Simulation summary

| compound | space group | system | theory | remark | result |
|---|---|---|---|---|---|
| aqueous Si-N bond scission in Si(NHSiH3)(NH2)2-NH2 (a cluster representing silicon nitride) by HF in the presence of H3O⁺ | - | 3 further explicit waters, etchant at 1 mol/L, its parts already together, associative path | r2SCAN-D4/SMD//B3LYP-D4 | this method missed its lab check; in ωB97M-V/SMD it lies below a neighboring minimum, so is no barrier from that side | Gibbs energy of the second transition state relative to the separated reactants (2 H transfers, 25 °C) -64.6 kJ/mol |
| amorphous multicomponent oxide with In, Ga and Zn cations in a mole ratio of 1:3:2 | - | Zn atom (bonded to 4 O; 3.68 Å from the defect) at an O vacancy (charge 0; the missing O was bonded to 2 In and 1 Ga; nearest metals Ga at 1.6 Å, In at 1.7 Å, In at 2.2 Å, Zn at 2.7 Å and Ga at 2.7 Å) | DFT (r2SCAN) | such values missed their lab check; a learned potential made the glass | quadrupole coupling C_Q of ⁶⁷Zn -16.6 MHz; field-gradient asymmetry η 0.38 |
| bare Ru(0001) | - | surface Ru atom (bonded to 9 Ru, and to Cl of the adsorbate; level with the adsorbate-free surface's top heavy atom; one of 4 alike) beside reacted SiMe2Cl2 (split into C2H6ClSi (on Ru) and Cl (on Ru)), coverage 0.99 per nm² | RPBE ΔSCF on r2SCAN+rVV10 geometries | its lab check passed, but had no case like this; other products may be lower | core-level Ru 3d5/2 binding energy (from the Fermi level, calibrated to one measured line) 279.73 eV; core-level Ru 3d5/2 binding-energy shift (relative to the substrate's own line) -0.27 eV |
| Cu2O(100) with 5.6 bridging OH/nm² (model of native copper oxide) | - | reaction MoCl5 → MoCl4* + Cl*, 1.43 nm² cell | HSE06-D3(BJ)//r2SCAN+rVV10 | not checked against measurements; the product is barely a minimum | reaction energy (from the separated reactants to the adsorbed products) -2.15 eV |
| interstitial Mg in low-density vitreous SiO2 | - | mean over cells' lowest sites | r2SCAN+rVV10 on r2SCAN geometries | not checked against measurements; the glass is a bond-switching model | transition level above valence band (+2/0) 3.28 eV |
| amorphous multicomponent oxide with In, Ga and Zn cations in a mole ratio of 1:4:1 | - | O atom (bonded to 3 Ga; 3.79 Å from the defect) (the 2nd highest in coupling of 3 such) at interstitial H (charge -1; as a hydroxyl; nearest metals Ga at 2.4 Å, In at 2.4 Å, Ga at 2.6 Å, Ga at 2.7 Å and Ga at 3.3 Å) | HSE06 on r2SCAN geometries | such values missed their lab check; a learned potential made the glass; metals trap two of the electrons, and in HSE06 such forms are almost never as stable as charge +1; includes a lasting rearrangement of the glass | quadrupole coupling C_Q of ¹⁷O 5.32 MHz |
| tetragonal (P42/nmc) HfO2 with Be on 3.12% of the cation sites and compensating vacancies on 1.56% of the O sites | - | stress-free, one quasi-random Hf31BeO63 cell | DFT (LDA) | the same calculation in r2SCAN+rVV10 missed its lab check; the tetragonal cell is distorted, and is tetragonal only on average; the cell is held, and may deform if free | mean static permittivity (at fixed strain) 33.2; lowest principal static permittivity (at fixed strain) 20.5; middle principal static permittivity (at fixed strain) 34.7; highest principal static permittivity (at fixed strain) 44.3 |
| gas-phase dissociative ionization e⁻ + Zr(MeCp)Me → ZrMe⁺ + MeCp + 2 e⁻ | - | - | r2SCAN-D4//ωB97X-D3(BJ) | not checked against measurements | thermochemical threshold energy at 0 K 10.54 eV |
| gas-phase reaction MoO2I → MoOI + O | - | - | a collision-limit estimate on r2SCAN-D4//PBE0-D3(BJ) with Lindemann falloff | not checked against measurements | log10 of an upper bound on the rate constant in s⁻¹ (300 °C, in 100 Pa of N2) -43.0 |
| a Si dangling bond (backed by two Si and one O) near the interface of HfO2 on Si(001) | - | 0.6 Å into the Si from interface 2, the lower (001) face of Si against HfO2, total charge 0, reaction: Si• + NH3 → Si-NH2 + H | r2SCAN+rVV10 + transition-state theory with a kT/h prefactor | one path at one site in one model; the bonds that change differ from those named; the released atom ends up bonded, not free; not checked against measurements | log10 of the zero-point-corrected reverse rate per second (at 125 °C) 6.9; log10 of the zero-point-corrected reverse rate per second (at 400 °C) 9.6 |
| CH3N(CH)CHCH(O)N(CH3)CH3 adsorbed on Co(0001) | - | - | rev-vdW-DF2 | - | shortest bond from adsorbate C to surface Co 1.88 Å; shortest bond from adsorbate N to surface Co 2.06 Å; shortest bond from adsorbate O to surface Co 1.90 Å; longest C-N bond length within the adsorbate 1.52 Å; C-C bond length within the adsorbate 1.54 Å; C-O bond length within the adsorbate 1.37 Å |
| F-43m SiGe with [In_Ge] = 1.5×10²¹ cm⁻³ (6.25% of Ge sites) | - | ordered alloy, periodic array of neutral dopants, at the undoped r2SCAN lattice, no spin-orbit coupling | DFT (r2SCAN) | not checked against measurements | dopant scattering potential for holes (rms matrix element times cell volume, between states 0.80 Å⁻¹ apart and 0.36 eV from the band edge) 130 eV Å³ |
| clean Si(001)-2×1 at an in-plane strain of −3.0% | - | reaction PH3(g) → PH2* + H* (dissociative adsorption) at the two atoms of one dimer (bare Si and bare Si), 2.22 nm² cell | RPBE//r2SCAN+rVV10 | not checked against measurements | adsorption energy before reaction (negative if bound) -0.68 eV; reaction energy (from the separated reactants to the product) -1.65 eV |
| orthorhombic TiNiSi | Pnma | r2SCAN structure, axes b < a < c | r2SCAN + Boltzmann transport with a constant mean free path | this method missed its lab check; the bands' parts of the mean Hall coefficient nearly cancel, so unequal scattering could change even its sign | apparent carrier density from the size of the mean Hall coefficient at 295 K 0.380 ×10²² cm⁻³; Hall mobility at 295 K per nm of mean free path 1.49 cm²/(V s) |
| an isolated pair of neutral As and Rh atoms | - | lowest electronic state found | scalar-relativistic r2SCAN | - | energy of the next electron configuration found above the lowest (0.3 Å apart) 0.69 eV; energy of the next electron configuration found above the lowest (0.5 Å apart) 0.48 eV; energy of the next electron configuration found above the lowest (0.6 Å apart) 0.90 eV; energy of the next electron configuration found above the lowest (0.7 Å apart) 0.90 eV; energy of the next electron configuration found above the lowest (0.8 Å apart) 0.79 eV; energy of the next electron configuration found above the lowest (0.9 Å apart) 0.53 eV |
| a-HfO2 | - | reaction Hf-O + NH3 → Hf-NH2 + H-O of one molecule with one Hf-O bond, lowest found in a search over such bonds | PBE0-D3(BJ) on r2SCAN+rVV10 geometries | the same calculation in r2SCAN+rVV10 missed its lab check on reaction energies; a learned potential made the glass; the search is unsure in glasses with a metal; the attacked bond doesn't fully break | reaction energy (from the free gas and the empty glass, negative if favourable) -0.54 eV |
| reaction Al(N(CH3)2)(EtCp)* → Al(EtCp)* + N(CH3)2* on Al-terminated RuAl(100) | - | - | rev-vdW-DF2 | this method puts whole depositions too far uphill | reaction energy (each species adsorbed separately) 0.90 eV |
| HfO2 on In2O3 (both amorphous) | - | In atom (bonded to 4 O at 2.02 to 2.06 Å; 3.6 Å from the defect's centre; 2.7 Å into the amorphous In2O3 from the interface) at an O vacancy with added 2 H (charge +4; 0.3 Å into the amorphous In2O3 from the interface) in a stack | PBEsol ΔSCF on HSE06 geometries | atoms' shifts narrowly missed their lab check; one small model of the interface; includes a wider rearrangement of the stack; atoms move off their sites; the passivant doesn't stay bonded at the defect | core-level In 3d binding-energy shift (relative to the mean line inside the amorphous In2O3 without the defect) 0.44 eV; initial-state part of the In 3d shift (relative to the mean line inside the amorphous In2O3 without the defect) 0.40 eV; final-state (screening) part of the In 3d shift (relative to the mean line inside the amorphous In2O3 without the defect) 0.04 eV |
| clean Si0.5Ge0.5(001)-2×1, strained to the lattice of Si (−2.0%) | - | reaction SiH2Cl2(g) → SiHCl2* + H* (dissociative adsorption; SiHCl2 goes to the Si atom and H to the Ge atom) at the two atoms of one dimer (bare Si and bare Ge), 2.36 nm² cell | transition-state theory on rev-vdW-DF2//r2SCAN+rVV10 | r2SCAN+rVV10 missed its lab check on barriers; one random arrangement of the alloy | log10 of the rate constant of crossing the barrier in s⁻¹ (from the adsorbed state, 800 °C) 9.7; log10 of the rate constant of crossing the barrier in s⁻¹ (from the adsorbed state, 1000 °C) 10.1 |
| amorphous Ga-Zn oxide (Ga:Zn = 1:5) | - | metal with a share of the trapped electrons at an O vacancy (charge 0) | LAK on r2SCAN geometries | such values missed their lab check; a learned potential made the glass | size of the quadrupole coupling C_Q of ⁷¹Ga (mean over 4 sites where that is Ga) 15.1 MHz; size of the quadrupole coupling C_Q of ⁷¹Ga (lowest of 4 sites where that is Ga) 9.8 MHz; size of the quadrupole coupling C_Q of ⁷¹Ga (highest of 4 sites where that is Ga) 18.7 MHz; scatter (1σ) of the size of the quadrupole coupling C_Q of ⁷¹Ga (over 4 sites where that is Ga) 3.8 MHz |
| the gas-phase dissociation Sn(OH)(Me-amd) → Sn(Me-amd) + OH | - | Me-amd: N,N'-dimethylacetamidinato | B2GP-PLYP-D3(BJ)//ωB97X-D3(BJ) | not checked against measurements | bond dissociation energy at 0 K 3.91 eV |
| Mo–Ba pair (neutral atoms, isolated) | - | lowest electronic state found, head-on collision, by centre-of-mass energy | scalar-relativistic LDA | not checked against measurements | distance of closest approach (at 1 eV) 1.947 Å; distance of closest approach (at 3 eV) 1.862 Å; distance of closest approach (at 10 eV) 1.699 Å; distance of closest approach (at 30 eV) 1.495 Å; distance of closest approach (at 100 eV) 1.227 Å; distance of closest approach (at 300 eV) 0.970 Å |
| Al(CH3)2Cl···HCOOH precursor complex on the gas-phase protolysis pathway to Al(HCOO)(CH3)2 + HCl | - | singlet | ωB97X-D3(BJ) | - | entropy at 298 K and 1 bar relative to the separated reactants -174.3 J/(mol K); total Hirshfeld charge on the first reactant's atoms -0.20 e |
| rutile-type TiO2 with 1 Al and 1 Ta substituted on the Ti sublattice per 8-formula-unit cell | - | lowest arrangement found, (110) film at -2% biaxial strain, space group Cm, the ideal rutile cell's axes a ≤ b, single domain at 0 K and fixed strain | DFT (LDA) | the same calculation in r2SCAN+rVV10 missed its lab check; for one orientation of the dopants; the cell is polar, so this may be a frozen ferroelectric's response; undoped rutile TiO2 comes out much too soft | lowest principal static permittivity 37.7; middle principal static permittivity 53.4; highest principal static permittivity 95.5 |
| initially bare α-Al2O3(0001), after replacing 5.1 O per nm² by 2 Cl each | - | 1.37 nm² cell | r2SCAN+rVV10 | a rebuilt layer, which a real surface needn't reach | mean Bader charge before the modification (lifted surface Al bonded to 4 Cl of the added atoms) 2.60 e; mean Bader charge after the modification (lifted surface Al bonded to 4 Cl of the added atoms) 2.47 e |
| amorphous InGaZnO4 quenched at 3 K/ps | - | In atom (bonded to 5 O; 2.57 Å from the defect) at an O vacancy holding two H (charge +2; as one H on metal and a hydroxyl; the missing O was bonded to 3 In and 1 Zn; nearest metals In at 2.1 Å, In at 2.1 Å, In at 2.6 Å, Zn at 2.7 Å and Ga at 3.2 Å) | LAK on r2SCAN geometries | such values missed their lab check, which had only other elements; a learned potential made the glass | quadrupole coupling C_Q of ¹¹⁵In 196 MHz |
| one CH4 molecule on free-standing nanoporous monolayer h-BN (one six-atom ring removed, 6 rim atoms each terminated by one H) | - | - | HSE06-D3(BJ) on r2SCAN+rVV10 geometries | r2SCAN+rVV10 missed its lab check on the few such cases measured; partly strain, at r2SCAN+rVV10's lattice constant | energy relative to the free gas (at the transition state for passing through) 2.06 eV; barrier to pass through the sheet from its deepest physisorption well 2.19 eV |
| homogeneous gas-phase protolytic reaction between NbBr5 and N2H4 producing Nb(NH2NH)Br4 and HBr | - | - | CCSD(T)//ωB97X-D3(BJ) | the same calculation in ωB97M-V missed its lab check on transition metals' reaction enthalpies | reaction enthalpy at 298 K -46.0 kJ/mol |
| aqueous cleavage of the In-O bond of In(OH)2(H2O)-OZn(OH)(H2O)2 (a cluster model of an oxide of In, Ga, Zn or Sn, such as IGZO or ITO) by HF | - | 3 further explicit waters, etchant at 1 mol/L, a path on which the metal first binds the new group | LC-ωPBE-D3(BJ)/SMD//B3LYP-D4 | this method missed its lab check; the metal has fewer neighbors than in many solids, so may react far more easily than its film; the metal may hold too few waters; ωB97M-V's barriers on metals are below measured ones; forms with a further bridge, which can be much lower, were left out | Gibbs energy barrier at 25 °C (largest rise from the reactants or any minimum reached first) 36.9 kJ/mol; log10 of the Eyring rate per bond in s⁻¹ (25 °C, 1 mol/L of etchant) 6.3 |
| cubic MgO (magnesium monoxide) | Fm-3m, #225 | lattice O atom given an initial recoil energy, bonded to 6 Mg, 184-atom cell at 0 K, kicked about 3° off [100], 3° from pointing at a bonded neighbour, on a line that passes 0.1 Å from the Mg atom 2.1 Å ahead, one trajectory after a recoil of 106 eV | r2SCAN molecular dynamics | - | potential energy over the perfect crystal's (at 27.57 fs) 56.61 eV; potential energy over the perfect crystal's (at 42.14 fs) 57.38 eV; potential energy over the perfect crystal's (at 62.02 fs) 55.58 eV; potential energy over the perfect crystal's (at 93.27 fs) 44.61 eV; potential energy over the perfect crystal's (at 138.42 fs) 39.25 eV; potential energy over the perfect crystal's (at 209.94 fs) 32.36 eV |
| an extra Rh atom in fluorosilicate glass (SiOF) with 7% F | - | charge +1, Fermi level at mid-gap, mean over cells' lowest sites | DFT (r2SCAN) | not checked against measurements; the glass is a bond-switching model | solution energy (against bulk Rh) 3.72 eV; solution energy (against a free Rh atom) -1.69 eV |
| NiSi2 (nickel disilicide) | - | non-close-packed step running along [11-2] on the (111) surface, fluorite structure, unreconstructed, terrace ending in a whole Si-Ni-Si layer, one layer high, from the vicinal (021) surface with terraces 3.8 Å wide, lowest-energy edge termination in PBEsol at midway chemical potentials, whose least coordinated atom is Si with 6 neighbours, with 1 more Si atom per period than the crystal and its terraces would have | r2SCAN+rVV10 on rescaled PBEsol geometries | this method missed its lab check | step formation energy per period (chemical potentials midway between the pure elements' limits) 1264 meV; step formation energy per length (chemical potentials midway between the pure elements' limits) 192.0 meV/Å; step formation energy per period (Ni-rich, at pure Ni's chemical potential) 1536 meV; step formation energy per period (Si-rich, at pure Si's chemical potential) 993 meV |